Calculated properties

According to r2SCAN meta-GGA, MgHgS2 (space group Cm) has a calculated band gap of the nonpolar reference structure of 1.48 eV.

According to r2SCAN meta-GGA, ZnIn₂SnO₆ (space group No. 146) has a calculated band gap of the nonpolar reference structure of 1.75 eV.

According to r2SCAN+U+rVV10, RbMnBr₃ (space group No. 185) has a calculated band gap of the nonpolar reference structure of 4.10 eV.

According to r2SCAN+rVV10, ZrS₂ (space group No. 186) has a calculated band gap of the nonpolar reference structure of 1.15 eV.